{"formula": "FeAcO3", "sg": "Pm-3m", "xc": "DFT-r2SCAN", "bulk elastic modulus [GPa]": 184}